Relaxed structures from a DFT study of TaF5 adsorbed on Si-terminated TaSi2(10-12) precovered with 3.9 N(CH3)2 per nm²

They can include metastable forms and reference structures, such as a clean host or a free molecule. Learned potentials proposed many of the starting structures, and made any amorphous part.

A slab (C12F5H36N6Si60Ta28), relaxed in rev-vdW-DF2 with the first 45 atoms held:
147
Lattice="14.3049 0 0 -4.6427 10.6756 0 0 0 27.5" pbc="T T F"
Si 10.787 1.638 6
Si 6.519 2.264 6.038
Si -0.298 5.197 6
Si 9.74 5.822 6.038
Si 2.923 8.755 6
Si -1.344 9.381 6.038
Si 13.721 0.529 6.488
Si 2.636 4.087 6.488
Si 5.857 7.646 6.488
Ta 8.317 0.564 6.88
Si 4.068 1.101 6.86
Ta 11.538 4.123 6.88
Si 7.289 4.66 6.86
Ta 0.454 7.681 6.88
Si 10.509 8.218 6.86
Ta 0.257 3.004 7.31
Ta 3.478 6.563 7.31
Ta 6.698 10.121 7.31
Ta 1.67 0.107 7.74
Ta 4.891 3.665 7.74
Ta 8.112 7.224 7.74
Si 9.069 3.049 7.759
Si -2.015 6.607 7.759
Si 1.205 10.166 7.759
Si 12.182 1.921 8.132
Si 1.098 5.48 8.132
Si 4.319 9.038 8.132
Si 6.761 2.045 8.581
Si 2.493 2.671 8.62
Si 9.981 5.604 8.581
Si 5.714 6.229 8.62
Si -1.103 9.162 8.581
Si 8.935 9.788 8.62
Si 9.695 0.936 9.069
Si -1.389 4.494 9.069
Si 1.831 8.053 9.069
Si 0.042 1.508 9.442
Si 3.263 5.067 9.442
Si 6.483 8.625 9.442
Ta 4.291 0.971 9.461
Ta 7.512 4.53 9.461
Ta 10.733 8.088 9.461
Ta 10.536 3.411 9.891
Ta -0.548 6.97 9.891
Ta 2.672 10.528 9.891
Ta 11.946 0.532 10.309
Si 5.043 3.457 10.299
Ta 0.871 4.074 10.328
Si 8.283 7.01 10.314
Ta 4.091 7.645 10.275
Si -2.794 10.561 10.322
Si 8.175 2.303 10.702
Si 11.401 5.884 10.701
Si 0.314 9.432 10.688
Si 12.768 3.099 11.171
Si 5.927 6.046 11.183
Si 1.695 6.651 11.151
Si 9.085 9.546 11.248
Si 4.906 10.207 11.179
Si 2.673 2.459 11.261
Si 5.681 1.336 11.75
Si 8.908 4.942 11.707
Si -2.229 8.463 11.799
Ta 0.268 1.431 12.028
Ta 3.528 5.046 11.959
Ta 6.697 8.53 12.007
Si -0.667 5.376 12.144
Si 10.326 1.922 12.164
Si 2.519 9.025 12.181
Ta 6.541 3.834 12.339
Ta 3.273 0.224 12.446
Ta 9.792 7.329 12.419
Ta 0.085 7.954 12.772
Si 12.125 0.399 12.938
Ta 7.938 0.838 12.871
Ta 11.157 4.414 12.854
Si 4.328 7.511 12.876
Si 1.216 3.964 12.977
Si 4.202 2.885 13.108
Si -3.825 9.874 13.149
Si 7.259 6.247 13.174
Si 8.743 3.244 13.532
Si 0.93 10.3 13.512
Si -2.049 6.669 13.57
Si 12.989 2.709 13.773
Si 2.063 6.538 13.842
Si 5.132 9.845 13.836
F 2.79 0.57 14.499
N 10.047 8.703 14.49
H 7.939 8.973 14.575
F 3.563 2.836 14.723
N 6.592 0.352 14.842
N 9.809 4.045 14.796
H 9.066 6.025 14.867
H 5.944 2.374 14.975
H 4.519 5.632 15.146
H -2.191 8.711 15.084
Ta 1.47 2.136 15.16
C 8.782 8.779 15.243
H 10.623 2.159 15.313
H 2.668 9.066 15.314
H -0.237 4.925 15.354
H 6.046 7.478 15.414
F 0.442 0.561 15.514
N 2.569 6.365 15.505
C -3.188 8.571 15.518
N 5.429 9.498 15.539
C 6.11 1.51 15.627
N -0.635 2.836 15.601
C 9.338 5.216 15.552
H 8.616 7.814 15.745
C 10.177 3.035 15.798
C 2.205 9.929 15.808
C -0.774 4.254 16.034
H -1.834 4.548 16.029
C 3.778 5.688 15.958
H -3.234 7.573 15.983
H 8.828 9.565 16.012
H 9.345 0.693 16.14
F 1.68 3.774 16.116
H 5.181 1.27 16.173
H 8.46 4.962 16.177
H 10.153 5.57 16.206
H 0.761 7.175 16.218
C 5.86 8.264 16.159
H 12.679 1.055 16.274
H 3.565 4.668 16.305
H -3.329 9.341 16.291
H 1.252 9.612 16.268
H 6.893 1.791 16.354
H 9.287 2.727 16.378
H 10.89 3.479 16.502
C 5.268 10.525 16.546
C 1.691 6.732 16.605
H 2.863 10.288 16.607
F 2.403 1.527 16.732
C 13.086 1.984 16.684
H 4.216 6.24 16.804
H 6.78 8.415 16.755
H 10.887 0.215 16.92
H 5.085 7.912 16.861
H -0.362 4.367 17.046
H 12.292 2.53 17.203
H 1.439 5.853 17.221
H 2.188 7.471 17.264
H -0.448 1.734 17.429
H 4.724 10.128 17.424

A slab (C12F5H36N6Si60Ta28), relaxed in rev-vdW-DF2 with the first 45 atoms held:
147
Lattice="14.3049 0 0 -4.6427 10.6756 0 0 0 27.5" pbc="T T F"
Si 10.787 1.638 6
Si 6.519 2.264 6.038
Si -0.298 5.197 6
Si 9.74 5.822 6.038
Si 2.923 8.755 6
Si -1.344 9.381 6.038
Si 13.721 0.529 6.488
Si 2.636 4.087 6.488
Si 5.857 7.646 6.488
Ta 8.317 0.564 6.88
Si 4.068 1.101 6.86
Ta 11.538 4.123 6.88
Si 7.289 4.66 6.86
Ta 0.454 7.681 6.88
Si 10.509 8.218 6.86
Ta 0.257 3.004 7.31
Ta 3.478 6.563 7.31
Ta 6.698 10.121 7.31
Ta 1.67 0.107 7.74
Ta 4.891 3.665 7.74
Ta 8.112 7.224 7.74
Si 9.069 3.049 7.759
Si -2.015 6.607 7.759
Si 1.205 10.166 7.759
Si 12.182 1.921 8.132
Si 1.098 5.48 8.132
Si 4.319 9.038 8.132
Si 6.761 2.045 8.581
Si 2.493 2.671 8.62
Si 9.981 5.604 8.581
Si 5.714 6.229 8.62
Si -1.103 9.162 8.581
Si 8.935 9.788 8.62
Si 9.695 0.936 9.069
Si -1.389 4.494 9.069
Si 1.831 8.053 9.069
Si 0.042 1.508 9.442
Si 3.263 5.067 9.442
Si 6.483 8.625 9.442
Ta 4.291 0.971 9.461
Ta 7.512 4.53 9.461
Ta 10.733 8.088 9.461
Ta 10.536 3.411 9.891
Ta -0.548 6.97 9.891
Ta 2.672 10.528 9.891
Ta 11.948 0.525 10.294
Si 5.036 3.441 10.287
Ta 0.861 4.084 10.294
Si 8.273 7.019 10.3
Ta 4.081 7.635 10.287
Si -2.815 10.555 10.297
Si 8.185 2.31 10.701
Si 11.402 5.865 10.717
Si 0.309 9.426 10.72
Si 4.9 10.18 11.131
Si 2.681 2.473 11.23
Si 12.769 3.075 11.184
Si 1.695 6.63 11.186
Si 9.145 9.598 11.212
Si 5.894 6.069 11.302
Si 5.655 1.357 11.719
Si 8.926 4.909 11.733
Si -2.179 8.479 11.74
Ta 0.295 1.408 12.004
Ta 3.519 4.964 11.997
Ta 6.752 8.557 11.967
Si 10.354 1.906 12.187
Si -0.739 5.467 12.196
Si 2.491 9.03 12.195
Ta 6.509 3.809 12.327
Ta 3.292 0.26 12.37
Ta 9.752 7.38 12.354
Si 12.191 0.369 12.901
Ta 7.899 0.865 12.859
Si 1.074 3.897 12.895
Ta 11.167 4.367 12.891
Si 4.3 7.433 12.927
Ta 0.084 7.939 12.877
Si 4.113 2.7 13.169
Si -3.776 9.799 13.177
Si 7.361 6.34 13.285
Si 5.083 9.852 13.516
Si 8.724 3.248 13.559
Si -2.332 6.788 13.573
Si 0.891 10.321 13.592
Si 13.027 2.674 13.819
Si 1.846 6.126 13.826
N 6.668 0.44 14.831
N -1.232 7.562 14.831
N 9.89 3.811 14.87
H 5.715 2.329 15.045
N 6.996 6.462 14.994
H -1.989 9.555 14.966
H 10.469 1.762 15.109
H 6.118 4.562 15.169
H 9.365 5.842 15.224
H 7.904 8.353 15.19
H 2.906 9.218 15.195
H 13.959 0.267 15.254
H 2.261 3.564 15.259
H -0.463 5.641 15.3
N -0.934 2.276 15.521
N 2.27 5.667 15.479
C -1.665 8.733 15.615
C 6.171 1.551 15.667
C 10.172 2.624 15.719
C 6.173 5.518 15.714
C 9.621 4.939 15.783
H 5.138 5.893 15.827
C -0.811 6.544 15.811
C 7.241 7.677 15.75
C 2.612 10.116 15.75
C 13.803 1.02 16.04
C 2.613 4.34 15.956
H 6.295 8.223 15.963
H 3.704 4.199 16.088
H 7.016 1.997 16.219
H -1.606 4.144 16.189
H 2.024 7.632 16.161
H -0.811 9.096 16.212
H 3.507 10.54 16.235
H 9.269 2.355 16.298
H -2.493 8.464 16.295
H 5.417 1.189 16.39
H 10.971 2.858 16.429
H 10.53 5.136 16.378
H 0.003 6.942 16.43
H 0.527 1.132 16.531
H 8.798 4.694 16.48
H -1.657 6.29 16.478
C 2.468 6.686 16.491
H 1.877 9.841 16.53
C -1.022 3.293 16.555
H 6.578 5.326 16.728
H 3.541 6.871 16.704
H 7.716 7.437 16.722
H 13.111 0.62 16.803
H -0.021 3.658 16.854
H 2.137 4.16 16.936
F 2.819 0.533 17.44
H 1.993 6.389 17.446
H 12.795 2.894 17.464
F -3.849 9.624 18.009
Ta 1.388 0.613 18.665
F 1.628 2.484 18.682
F -0.388 0.944 19.201
F 2.209 0.106 20.243

A slab (C12F5H36N6Si60Ta28), relaxed in rev-vdW-DF2 with the first 45 atoms held:
147
Lattice="14.3049 0 0 -4.6427 10.6756 0 0 0 27.5" pbc="T T F"
Si 10.787 1.638 6
Si 6.519 2.264 6.038
Si -0.298 5.197 6
Si 9.74 5.822 6.038
Si 2.923 8.755 6
Si -1.344 9.381 6.038
Si 13.721 0.529 6.488
Si 2.636 4.087 6.488
Si 5.857 7.646 6.488
Ta 8.317 0.564 6.88
Si 4.068 1.101 6.86
Ta 11.538 4.123 6.88
Si 7.289 4.66 6.86
Ta 0.454 7.681 6.88
Si 10.509 8.218 6.86
Ta 0.257 3.004 7.31
Ta 3.478 6.563 7.31
Ta 6.698 10.121 7.31
Ta 1.67 0.107 7.74
Ta 4.891 3.665 7.74
Ta 8.112 7.224 7.74
Si 9.069 3.049 7.759
Si -2.015 6.607 7.759
Si 1.205 10.166 7.759
Si 12.182 1.921 8.132
Si 1.098 5.48 8.132
Si 4.319 9.038 8.132
Si 6.761 2.045 8.581
Si 2.493 2.671 8.62
Si 9.981 5.604 8.581
Si 5.714 6.229 8.62
Si -1.103 9.162 8.581
Si 8.935 9.788 8.62
Si 9.695 0.936 9.069
Si -1.389 4.494 9.069
Si 1.831 8.053 9.069
Si 0.042 1.508 9.442
Si 3.263 5.067 9.442
Si 6.483 8.625 9.442
Ta 4.291 0.971 9.461
Ta 7.512 4.53 9.461
Ta 10.733 8.088 9.461
Ta 10.536 3.411 9.891
Ta -0.548 6.97 9.891
Ta 2.672 10.528 9.891
Ta 11.946 0.523 10.285
Si 5.037 3.441 10.291
Ta 0.862 4.083 10.298
Si 8.274 7.017 10.298
Ta 4.08 7.633 10.288
Si -2.816 10.557 10.299
Si 8.185 2.309 10.703
Si 11.4 5.868 10.714
Si 0.307 9.425 10.725
Si 4.898 10.173 11.129
Si 2.685 2.475 11.235
Si 12.773 3.074 11.181
Si 1.692 6.631 11.192
Si 9.149 9.6 11.21
Si 5.892 6.065 11.301
Si 5.659 1.355 11.723
Si 8.924 4.908 11.737
Si -2.184 8.488 11.744
Ta 0.299 1.403 11.997
Ta 3.519 4.966 11.999
Ta 6.751 8.557 11.965
Si 10.341 1.913 12.175
Si -0.742 5.466 12.194
Si 2.488 9.03 12.201
Ta 6.514 3.807 12.333
Ta 9.747 7.382 12.349
Ta 3.295 0.261 12.375
Si 12.179 0.364 12.871
Ta 7.906 0.864 12.864
Si 1.062 3.887 12.906
Ta 11.166 4.368 12.879
Si 4.299 7.436 12.928
Ta 0.078 7.938 12.888
Si 4.12 2.7 13.172
Si -3.79 9.806 13.196
Si 7.359 6.338 13.283
Si 5.097 9.859 13.515
Si 8.734 3.245 13.586
Si -2.343 6.794 13.559
Si 0.893 10.321 13.605
Si 12.966 2.587 13.792
Si 1.835 6.122 13.833
N 6.686 0.441 14.834
N 9.928 3.857 14.857
N -1.263 7.525 14.854
H 5.749 2.339 15.05
N 7.004 6.487 14.99
H -1.987 9.524 15.023
H 10.51 1.816 15.136
H 13.023 0.003 15.232
H 6.006 4.647 15.162
H -0.602 5.558 15.245
H 9.362 5.881 15.182
H 7.983 8.341 15.167
H 2.917 9.214 15.201
H 2.444 3.605 15.289
N -0.834 2.053 15.439
N 2.252 5.698 15.497
C 6.216 1.564 15.668
C 10.33 2.725 15.727
C 6.175 5.57 15.738
C 7.303 7.693 15.739
C -1.688 8.685 15.661
C 9.654 4.998 15.754
C -0.897 6.452 15.803
C 2.637 10.119 15.752
H 0.055 3.899 15.884
C 13.275 0.734 16.014
C 2.728 4.412 15.979
H 5.187 6.02 15.951
H 6.38 8.272 15.964
H 3.827 4.378 16.095
H 7.078 2.01 16.195
H 1.865 7.646 16.16
H 3.54 10.543 16.222
H 11.247 2.994 16.27
H 10.569 5.223 16.323
H -2.533 8.415 16.322
H -0.838 9.013 16.285
H 5.48 1.213 16.415
C -0.285 2.972 16.36
H -0.064 6.776 16.439
H -0.108 0.391 16.519
H 9.536 2.517 16.468
H 8.855 4.743 16.475
H -1.755 6.208 16.453
C 2.401 6.748 16.489
H 1.911 9.855 16.545
H 6.641 5.307 16.709
H 3.462 7.03 16.653
H 7.783 7.439 16.705
H 12.455 0.731 16.761
H 0.537 2.535 16.949
H 2.284 4.198 16.968
H -1.078 3.32 17.133
H 1.988 6.427 17.463
F 11.839 5.01 18.574
F 0.133 4.854 18.798
F 11.692 2.438 18.988
Ta -1.29 3.735 19.332
F -0.042 2.327 19.46
F -1.517 4.14 21.127

A slab (C12F5H36N6Si60Ta28), relaxed in rev-vdW-DF2 with the first 45 atoms held:
147
Lattice="14.3049 0 0 -4.6427 10.6756 0 0 0 27.5" pbc="T T F"
Si 10.787 1.638 6
Si 6.519 2.264 6.038
Si -0.298 5.197 6
Si 9.74 5.822 6.038
Si 2.923 8.755 6
Si -1.344 9.381 6.038
Si 13.721 0.529 6.488
Si 2.636 4.087 6.488
Si 5.857 7.646 6.488
Ta 8.317 0.564 6.88
Si 4.068 1.101 6.86
Ta 11.538 4.123 6.88
Si 7.289 4.66 6.86
Ta 0.454 7.681 6.88
Si 10.509 8.218 6.86
Ta 0.257 3.004 7.31
Ta 3.478 6.563 7.31
Ta 6.698 10.121 7.31
Ta 1.67 0.107 7.74
Ta 4.891 3.665 7.74
Ta 8.112 7.224 7.74
Si 9.069 3.049 7.759
Si -2.015 6.607 7.759
Si 1.205 10.166 7.759
Si 12.182 1.921 8.132
Si 1.098 5.48 8.132
Si 4.319 9.038 8.132
Si 6.761 2.045 8.581
Si 2.493 2.671 8.62
Si 9.981 5.604 8.581
Si 5.714 6.229 8.62
Si -1.103 9.162 8.581
Si 8.935 9.788 8.62
Si 9.695 0.936 9.069
Si -1.389 4.494 9.069
Si 1.831 8.053 9.069
Si 0.042 1.508 9.442
Si 3.263 5.067 9.442
Si 6.483 8.625 9.442
Ta 4.291 0.971 9.461
Ta 7.512 4.53 9.461
Ta 10.733 8.088 9.461
Ta 10.536 3.411 9.891
Ta -0.548 6.97 9.891
Ta 2.672 10.528 9.891
Ta 11.95 0.526 10.299
Si 5.037 3.44 10.286
Ta 0.862 4.083 10.288
Si 8.274 7.019 10.302
Ta 4.082 7.635 10.285
Si -2.815 10.553 10.298
Si 8.188 2.309 10.7
Si 11.4 5.865 10.718
Si 0.309 9.425 10.719
Si 4.902 10.178 11.126
Si 2.68 2.468 11.228
Si 12.765 3.074 11.185
Si 1.697 6.634 11.184
Si 9.141 9.595 11.213
Si 5.891 6.064 11.297
Si 5.652 1.353 11.72
Si 8.923 4.907 11.735
Si -2.184 8.476 11.743
Ta 0.291 1.41 12.007
Ta 3.516 4.961 11.997
Ta 6.748 8.554 11.966
Si 10.365 1.906 12.193
Si -0.74 5.472 12.197
Si 2.493 9.03 12.194
Ta 6.511 3.802 12.323
Ta 3.291 0.255 12.37
Ta 9.748 7.377 12.363
Si 12.215 0.4 12.924
Ta 7.897 0.864 12.856
Si 1.096 3.928 12.872
Ta 11.171 4.375 12.898
Si 4.308 7.451 12.92
Ta 0.084 7.939 12.879
Si 4.112 2.695 13.168
Si -3.788 9.791 13.183
Si 7.339 6.34 13.284
Si 8.731 3.238 13.55
Si 5.131 9.908 13.51
Si -2.333 6.795 13.586
Si 0.894 10.315 13.591
Si -1.144 2.853 13.838
Si 1.883 6.167 13.833
N 6.673 0.431 14.83
N -1.219 7.56 14.84
N 9.884 3.807 14.867
H 0.961 1.244 15.04
N 6.891 6.407 14.977
H -1.995 9.543 14.988
H 10.553 1.782 15.091
H 5.675 2.293 15.061
H 6.239 4.416 15.124
H 2.336 3.593 15.204
H 9.298 5.823 15.229
H 2.938 9.219 15.175
H -0.477 5.62 15.293
H 7.613 8.365 15.259
N -0.613 2.562 15.519
N 2.3 5.684 15.484
C 6.092 5.389 15.623
H 5.012 5.625 15.567
C -1.641 8.731 15.635
C 6.171 1.532 15.673
C 10.18 2.612 15.703
C 6.937 7.642 15.736
C 2.637 10.109 15.739
C 9.576 4.923 15.784
C -0.795 6.532 15.811
H 5.932 8.114 15.817
C 0.353 1.585 15.892
C 2.551 4.345 15.976
H -0.146 0.616 16.248
H 7.016 2.003 16.204
H 9.265 2.283 16.23
H 2.11 7.651 16.183
H -0.774 9.105 16.207
H 3.531 10.541 16.22
H 12.512 4.105 16.299
H 3.601 4.202 16.302
H -2.445 8.453 16.336
H 5.447 1.152 16.418
H 10.471 5.147 16.389
H 0.04 6.915 16.412
H 10.925 2.865 16.462
H 8.752 4.652 16.471
H -1.632 6.295 16.494
C 2.508 6.685 16.512
H 1.911 9.821 16.523
C -1.076 3.354 16.646
H 1.02 1.94 16.695
H 6.375 5.285 16.689
H 3.582 6.821 16.757
H 7.299 7.442 16.761
H 1.908 4.136 16.854
H -0.232 3.88 17.131
F 9.582 8.735 17.102
H 12.749 2.729 17.42
H 1.994 6.4 17.451
F 7.662 10.505 17.564
F -3.065 10.5 18.083
Ta 9.387 10.219 18.261
F -0.378 1.239 19.093
F 9.146 9.205 19.794

A slab (C12F5H36N6Si60Ta28), relaxed in rev-vdW-DF2 with the first 45 atoms held:
147
Lattice="14.3049 0 0 -4.6427 10.6756 0 0 0 27.5" pbc="T T F"
Si 10.787 1.638 6
Si 6.519 2.264 6.038
Si -0.298 5.197 6
Si 9.74 5.822 6.038
Si 2.923 8.755 6
Si -1.344 9.381 6.038
Si 13.721 0.529 6.488
Si 2.636 4.087 6.488
Si 5.857 7.646 6.488
Ta 8.317 0.564 6.88
Si 4.068 1.101 6.86
Ta 11.538 4.123 6.88
Si 7.289 4.66 6.86
Ta 0.454 7.681 6.88
Si 10.509 8.218 6.86
Ta 0.257 3.004 7.31
Ta 3.478 6.563 7.31
Ta 6.698 10.121 7.31
Ta 1.67 0.107 7.74
Ta 4.891 3.665 7.74
Ta 8.112 7.224 7.74
Si 9.069 3.049 7.759
Si -2.015 6.607 7.759
Si 1.205 10.166 7.759
Si 12.182 1.921 8.132
Si 1.098 5.48 8.132
Si 4.319 9.038 8.132
Si 6.761 2.045 8.581
Si 2.493 2.671 8.62
Si 9.981 5.604 8.581
Si 5.714 6.229 8.62
Si -1.103 9.162 8.581
Si 8.935 9.788 8.62
Si 9.695 0.936 9.069
Si -1.389 4.494 9.069
Si 1.831 8.053 9.069
Si 0.042 1.508 9.442
Si 3.263 5.067 9.442
Si 6.483 8.625 9.442
Ta 4.291 0.971 9.461
Ta 7.512 4.53 9.461
Ta 10.733 8.088 9.461
Ta 10.536 3.411 9.891
Ta -0.548 6.97 9.891
Ta 2.672 10.528 9.891
Ta 11.948 0.526 10.292
Si 5.035 3.441 10.288
Ta 0.861 4.085 10.295
Si 8.273 7.018 10.3
Ta 4.081 7.634 10.287
Si -2.815 10.555 10.297
Si 8.186 2.311 10.7
Si 11.401 5.865 10.719
Si 0.31 9.425 10.721
Si 4.901 10.178 11.128
Si 2.682 2.475 11.232
Si 12.768 3.077 11.188
Si 1.693 6.631 11.191
Si 9.141 9.598 11.208
Si 5.893 6.068 11.301
Si 5.655 1.358 11.718
Si 8.926 4.909 11.735
Si -2.175 8.476 11.736
Ta 0.293 1.409 12
Ta 3.52 4.965 11.996
Ta 6.752 8.557 11.966
Si 10.355 1.907 12.189
Si -0.739 5.466 12.205
Si 2.492 9.028 12.195
Ta 6.509 3.808 12.327
Ta 3.292 0.261 12.369
Ta 9.752 7.381 12.353
Si 12.191 0.368 12.899
Ta 7.9 0.865 12.855
Si 1.076 3.893 12.897
Ta 11.166 4.367 12.895
Si 4.303 7.435 12.926
Ta 0.083 7.941 12.884
Si 4.118 2.701 13.171
Si -3.769 9.797 13.163
Si 7.358 6.34 13.285
Si 5.096 9.865 13.512
Si 8.724 3.247 13.563
Si -2.335 6.792 13.579
Si 0.89 10.32 13.586
Si 13.004 2.656 13.836
Si 1.842 6.119 13.836
N 6.678 0.431 14.824
N -1.25 7.574 14.848
N 9.887 3.817 14.874
N 6.981 6.457 14.991
H -2.019 9.562 14.969
H 10.451 1.764 15.125
H 5.727 2.318 15.056
H 13.92 0.224 15.238
H 6.111 4.552 15.156
H 9.36 5.849 15.219
H 7.87 8.355 15.199
H 2.921 9.204 15.156
H 2.31 3.566 15.258
H -0.47 5.658 15.32
N -0.919 2.247 15.507
N 2.27 5.666 15.491
C -1.697 8.746 15.626
C 6.193 1.538 15.669
C 10.177 2.637 15.731
C 6.153 5.508 15.702
C 7.204 7.675 15.749
C 2.629 10.096 15.723
C 9.617 4.949 15.782
H 5.116 5.879 15.8
C -0.826 6.558 15.83
H 6.251 8.213 15.947
C -0.273 1.034 15.971
C 2.63 4.344 15.967
H 0.814 1.178 16.149
H 3.719 4.227 16.129
H 7.041 1.983 16.217
H -1.57 4.109 16.212
H 2.005 7.629 16.171
H -0.854 9.11 16.238
H 3.522 10.511 16.218
H 9.285 2.386 16.336
H -2.534 8.475 16.297
H 5.438 1.174 16.394
H 10.998 2.869 16.417
H 10.527 5.148 16.374
C -0.958 3.262 16.541
H 8.795 4.705 16.48
H -1.673 6.296 16.493
C 2.458 6.688 16.503
H -0.018 6.962 16.454
H 1.887 9.793 16.488
H 6.547 5.319 16.721
H 3.528 6.885 16.719
H 7.665 7.438 16.729
H 0.051 3.641 16.793
H 13.573 0.703 16.923
H 2.133 4.146 16.937
H 12.91 2.853 17.474
H 1.985 6.392 17.459
F 0.254 9.991 18.543
F 7.811 0.878 18.733
F 2.614 9.007 19.194
Ta 1.72 10.656 19.488
F 5.458 1.639 19.656
F 1.739 10.408 21.326
